Calculations on the reaction Mo(cht)(CO)3 → Mo(cht)(CO)2* + CO* (Mo(cht)(CO)3 = tricarbonyl(cycloheptatriene)molybdenum) at a full inhibitor layer of 3-hexyne (bound by hexyne → C6H9* + ½ H2; 3.4 per nm²), less one molecule per cell, on bare (110) face of tungsten (1.48 nm² cell, gas at 10 Pa) with transition-state theory on r2SCAN+rVV10 (remark: not checked against measurements; a spectator ligand has slipped on or left its metal; from a constrained structure, not a true saddle; the rate leaves out the wait in a deeper state, so may be far too fast; the top may be a constrained point on the way into the layer; with estimated vibrations) yield a log10 of the net rate per site in s⁻¹, ignoring competing reactions (150 °C) of 2.7, a log10 of the net rate per site in s⁻¹, ignoring competing reactions (250 °C) of 1.4 and a log10 of the net rate per site in s⁻¹, ignoring competing reactions (350 °C) of 0.5.

With transition-state theory on optB88-vdW//r2SCAN+rVV10, we obtain for the reaction O-[C3H9Si]* + HfI4 → O-HfI3* + [C3H9Si]I at a full inhibitor layer of (dimethylamino)trimethylsilane (bound by SiMe3(NMe2) + H* → SiC3H9* + C2H7N; 2.5 per nm²) on amorphous HfO2 with 6.7 OH/nm² (1.19 nm² cell, gas at 10 Pa) (remark: not checked against measurements; one patch of a glass that a learned potential made; with estimated vibrations) a log10 of the net rate per site in s⁻¹, ignoring competing reactions (150 °C) of -13.3, a log10 of the net rate per site in s⁻¹, ignoring competing reactions (250 °C) of -11.1 and a log10 of the net rate per site in s⁻¹, ignoring competing reactions (350 °C) of -9.6.

Calculations on the reaction [C4H9S]* + Al(iBu)3 → iBu* + [C4H9S]Al(iBu)2 (Al(iBu)3 = triisobutylaluminium) at a full inhibitor layer of butanethiol (bound by BuSH → C4H9S* + ½ H2; 5.9 per nm²) on bare (110) face of molybdenum (1.54 nm² cell, gas at 10 Pa) with transition-state theory on optB88-vdW//r2SCAN+rVV10 (remark: not checked against measurements; an inhibitor lifts off the surface, over an unknown barrier; from a constrained structure, not a true saddle; the final products' energy is unknown; with estimated vibrations) yield a log10 of the net rate per site in s⁻¹, ignoring competing reactions (150 °C) of -65.2, a log10 of the net rate per site in s⁻¹, ignoring competing reactions (250 °C) of -53.5 and a log10 of the net rate per site in s⁻¹, ignoring competing reactions (350 °C) of -45.4.

With transition-state theory on r2SCAN+rVV10, we obtain for the reaction Co(CO)3(NO) → Co(CO)2(NO)* + CO* at a full inhibitor layer of (dimethylamino)trimethylsilane (bound by SiMe3(NMe2) → SiC5H14N* + ½ H2; 1.9 per nm²) on bare Ru(0001) (1.57 nm² cell, gas at 10 Pa) (remark: not checked against measurements; from a constrained structure, not a true saddle; the inhibitors move aside, over an unknown barrier; the top may be a constrained point on the way into the layer; with estimated vibrations) a log10 of the net rate per site in s⁻¹, ignoring competing reactions (150 °C) of -3.4, a log10 of the net rate per site in s⁻¹, ignoring competing reactions (250 °C) of -3.2 and a log10 of the net rate per site in s⁻¹, ignoring competing reactions (350 °C) of -3.0.

Calculations on the reaction MoH(C5H5)2* + H2 → MoH2(C5H5)* + CpH on TiN(111), with a full layer of O in the places of the next N, and H on one O in three, carrying the product of O-H* + MoCp2H2 → O-MoH(C5H5)2* + H2 (0.93 nm² cell, gas at 10 Pa) with transition-state theory on rev-vdW-DF2//r2SCAN+rVV10 (remark: not checked against measurements; from a constrained structure, not a true saddle; the precursor's own reaction is doubtful; the reference surface relaxed to a lower form; with estimated vibrations) yield a log10 of the net rate per site in s⁻¹, ignoring competing reactions (150 °C) of -10.9, a log10 of the net rate per site in s⁻¹, ignoring competing reactions (250 °C) of -8.3, a log10 of the net rate per site in s⁻¹, ignoring competing reactions (350 °C) of -6.5 and a log10 of the net rate per site in s⁻¹, ignoring competing reactions (450 °C) of -5.2.

With transition-state theory on rev-vdW-DF2//r2SCAN+rVV10, we obtain for the reaction [C4H9O3P]H* + MoCl5 → [C4H9O3P]MoCl4* + HCl at a full inhibitor layer of butylphosphonic acid (bound by BuPO3H2 → PC4H10O3* + ½ H2; 5.4 per nm²), less one molecule per cell, on bare (0001) face of cobalt (1.47 nm² cell, gas at 10 Pa) (remark: not checked against measurements; an upper limit; assumes that the by-product leaves freely; each molecule is taken to wait as the bound ion; from a constrained structure, not a true saddle; its electronic state is in doubt; the adsorbed precursor is ionized, so this holds only at about one per cell; the final products' energy is unknown; the top may be a constrained point on the way into the layer; with estimated vibrations) a log10 of the net rate per site in s⁻¹, ignoring competing reactions (250 °C) of -5.9, a log10 of the net rate per site in s⁻¹, ignoring competing reactions (400 °C) of -4.7 and a log10 of the net rate per site in s⁻¹, ignoring competing reactions (550 °C) of -3.9.

With transition-state theory on rev-vdW-DF2//r2SCAN+rVV10, we obtain for the reaction MoCl5 → MoCl4* + Cl* at a full inhibitor layer of (dimethylamino)trimethylsilane (bound by SiMe3(NMe2) + H* → SiC3H9* + C2H7N; 2.8 per nm²) on hydroxylated wurtzite ZnO(0001) (5.6 bridging OH/nm²) (1.44 nm² cell, gas at 10 Pa) (remark: not checked against measurements; from a constrained structure, not a true saddle; in the adsorbed product the ligand only bridges to the surface; the polar slab has an unscreened field; the product can fall back, so it assumes a further step that takes 1 s; the top may be a constrained point on the way into the layer; with estimated vibrations) a log10 of the net rate per site in s⁻¹, ignoring competing reactions (250 °C) of -15.8, a log10 of the net rate per site in s⁻¹, ignoring competing reactions (400 °C) of -15.5 and a log10 of the net rate per site in s⁻¹, ignoring competing reactions (550 °C) of -15.4.

Calculations on the reaction Ru(dmbd)(CO)2* + H2 → Ru(dmbd)(CO)(H2)* + CO on amorphous MoO3 with 4.1 OH per nm² (a model of molybdenum's native oxide), carrying the product of Ru(dmbd)(CO)3 → Ru(dmbd)(CO)2* + CO (1.46 nm² cell, gas at 10 Pa) with transition-state theory on optB88-vdW//r2SCAN+rVV10 (remark: not checked against measurements; from a constrained structure, not a true saddle; its electronic state is in doubt; one patch of a glass that a learned potential made; the precursor's own reaction is doubtful; with estimated vibrations) yield a log10 of the net rate per site in s⁻¹, ignoring competing reactions (150 °C) of -12.7, a log10 of the net rate per site in s⁻¹, ignoring competing reactions (250 °C) of -9.6, a log10 of the net rate per site in s⁻¹, ignoring competing reactions (350 °C) of -7.4 and a log10 of the net rate per site in s⁻¹, ignoring competing reactions (450 °C) of -5.8.

With transition-state theory on HSE06-D3(BJ)//r2SCAN+rVV10, we obtain for the reaction O-H* + Ru(acac)2(CO)2 → O-Ru(acac)(CO)2* + Hacac (Ru(acac)2(CO)2 = bis(acetylacetonato)dicarbonylruthenium) at a full inhibitor layer of (dimethylamino)trimethylsilane (bound by SiMe3(NMe2) + H* → SiC3H9* + C2H7N; 0.7 per nm²) on methylated amorphous SiO2 with 2.8 Si-CH3/nm² and 1.4 OH/nm² (model of SiOCH) (1.45 nm² cell, gas at 10 Pa) (remark: not checked against measurements; from a constrained structure, not a true saddle; one patch of a glass that a learned potential made; the slab may have a lower form; the top may be a constrained point on the way into the layer; with estimated vibrations) a log10 of the net rate per site in s⁻¹, ignoring competing reactions (150 °C) of -13.4, a log10 of the net rate per site in s⁻¹, ignoring competing reactions (250 °C) of -10.6 and a log10 of the net rate per site in s⁻¹, ignoring competing reactions (350 °C) of -9.1.

Calculations on the reaction RuCpEt(CO)2 → Ru(C5H5)(CO)2* + Et* (RuCpEt(CO)2 = dicarbonyl(cyclopentadienyl)(ethyl)ruthenium) on disordered RuO2 layer on Ru(0001), with 3.8 OH per nm² (a model of ruthenium's native oxide) (1.57 nm² cell, gas at 10 Pa) with transition-state theory on rev-vdW-DF2//r2SCAN+rVV10 (remark: this method missed its lab check on sticking probabilities; its electronic state is in doubt; one patch of a glass that a learned potential made; the product can fall back, so it assumes a further step that takes 1 s; with estimated vibrations) yield a log10 of the net rate per site in s⁻¹, ignoring competing reactions (150 °C) of -14.2, a log10 of the net rate per site in s⁻¹, ignoring competing reactions (250 °C) of -14.3, a log10 of the net rate per site in s⁻¹, ignoring competing reactions (350 °C) of -14.4 and a log10 of the net rate per site in s⁻¹, ignoring competing reactions (450 °C) of -14.4.

With transition-state theory on optB88-vdW//r2SCAN+rVV10, we obtain for the reaction O-[C3H9Si]* + HfCl4 → O-HfCl3* + [C3H9Si]Cl at a full inhibitor layer of (dimethylamino)trimethylsilane (bound by SiMe3(NMe2) + H* → SiC3H9* + C2H7N; 3.4 per nm²), less one molecule per cell, on (2×1)-reconstructed Si(100) with each dimer capped by one OH and one H (OH groups all on the same side of the row) (1.18 nm² cell, gas at 10 Pa) (remark: not checked against measurements; with estimated vibrations) a log10 of the net rate per site in s⁻¹, ignoring competing reactions (150 °C) of -13.1, a log10 of the net rate per site in s⁻¹, ignoring competing reactions (250 °C) of -10.9 and a log10 of the net rate per site in s⁻¹, ignoring competing reactions (350 °C) of -9.3.

With transition-state theory on HSE06-D3(BJ)//r2SCAN+rVV10, we obtain for the reaction HfCl4 → HfCl3* + Cl* at a full inhibitor layer of aniline (bound by aniline + OH* → C6H6N* + H2O; 3.3 per nm²), less one molecule per cell, on hydroxyl-covered hexagonal La2O3(0001) (OH coverage 10.0 nm⁻²) (1.20 nm² cell, gas at 10 Pa) (remark: not checked against measurements; from a constrained structure, not a true saddle; other bonds change too; the inhibitors move aside, over an unknown barrier; the slab has a lower form; the surface has many forms, and lower ones may exist; with estimated vibrations) a log10 of the net rate per site in s⁻¹, ignoring competing reactions (150 °C) of 4.2, a log10 of the net rate per site in s⁻¹, ignoring competing reactions (250 °C) of 4.1 and a log10 of the net rate per site in s⁻¹, ignoring competing reactions (350 °C) of 4.1.

With transition-state theory on r2SCAN+rVV10, we obtain for the reaction C9H22NO3Si* → C9H20O3Si + NH2* at a full inhibitor layer of (3-aminopropyl)triethoxysilane (bound by APTES → SiC9H22NO3* + H*; 1.7 per nm²) on amorphous Si3N4 with surface densities of 4.3 NH2 and 4.3 NH per nm² (1.16 nm² cell) (remark: this method missed its lab check on layers' densities and losses; its edge-sharing tetrahedra may be unusually reactive; one patch of a glass that a learned potential made; the slab has a lower form) a log10 of the net rate per site in s⁻¹, ignoring competing reactions (150 °C) of -20.4, a log10 of the net rate per site in s⁻¹, ignoring competing reactions (250 °C) of -14.1, a log10 of the net rate per site in s⁻¹, ignoring competing reactions (350 °C) of -9.8 and a log10 of the net rate per site in s⁻¹, ignoring competing reactions (450 °C) of -6.7.

With transition-state theory on ωB97M-V//r2SCAN+rVV10, we obtain for the reaction Ru(acac)2(CO)2 → Ru(acac)2(CO)* + CO (Ru(acac)2(CO)2 = bis(acetylacetonato)dicarbonylruthenium) on hydroxylated m-ZrO2(-111) with 4.5 bridging OH/nm² (1.33 nm² cell, gas at 10 Pa) (remark: r2SCAN+rVV10 missed its lab check on sticking probabilities; crowded by its periodic images; includes a rearrangement of the surface; the adsorbed molecule has a nearly broken bond; with estimated vibrations) a log10 of the net rate per site in s⁻¹, ignoring competing reactions (150 °C) of -15.7, a log10 of the net rate per site in s⁻¹, ignoring competing reactions (250 °C) of -10.0, a log10 of the net rate per site in s⁻¹, ignoring competing reactions (350 °C) of -6.4 and a log10 of the net rate per site in s⁻¹, ignoring competing reactions (450 °C) of -5.6.

Calculations on the reaction Ge-H* + RuO4 → Ge-(RuO4·H)* on Si0.5Ge0.5(100) carrying OH on the Si and H on the Ge of each dimer, alternately on either side of the row (1.22 nm² cell, gas at 10 Pa) with transition-state theory on optB88-vdW//r2SCAN+rVV10 (remark: r2SCAN+rVV10 missed its lab check on sticking probabilities; a lower, reacted state exists; an electron probably moves on adsorption; its electronic state is in doubt; one random arrangement of the alloy) yield a log10 of the net rate per site in s⁻¹, ignoring competing reactions (150 °C) of 4.3, a log10 of the net rate per site in s⁻¹, ignoring competing reactions (250 °C) of 4.3, a log10 of the net rate per site in s⁻¹, ignoring competing reactions (350 °C) of 4.2 and a log10 of the net rate per site in s⁻¹, ignoring competing reactions (450 °C) of 4.2.

Calculations on the reaction C4H3S* + H2O → thiophene + OH* at a full inhibitor layer of thiophene (bound by thiophene → C4H3S* + ½ H2; 4.7 per nm²) on bare (111) face of copper (1.48 nm² cell, gas at 10 Pa) with transition-state theory on optB88-vdW//r2SCAN+rVV10 (remark: r2SCAN+rVV10 missed its lab check on layers' densities and losses; a higher saddle may lie on the way; includes a rearrangement of the surface; other bonds change too; the loss may only thin the layer; the reference surface relaxed to a lower form; the surface rearranged as it relaxed) yield a log10 of the net rate per site in s⁻¹, ignoring competing reactions (150 °C) of -6.6, a log10 of the net rate per site in s⁻¹, ignoring competing reactions (250 °C) of -5.2, a log10 of the net rate per site in s⁻¹, ignoring competing reactions (350 °C) of -4.2 and a log10 of the net rate per site in s⁻¹, ignoring competing reactions (450 °C) of -3.5.